Computed values

HF + O=C(O)C(F)Cl (260 °C, 10000 Pa) by B3LYP-D3(BJ) (remark: the pressure is the additive's, beside 1,000 Pa of HF) => saddle-point energy on oxide with the helper molecule 0.21 eV